Computed values

Compound & Space group & Theory & Remark & Formation energy [eV/atom] \\
\hline
BeLiAs & P63/mmc, #194 & RPA@r²SCAN & - & -0.56 \\
Lu2OSeF2 & R-3m & MS1 & doubtful: it includes the strain energy of another functional's geometry & -3.30 \\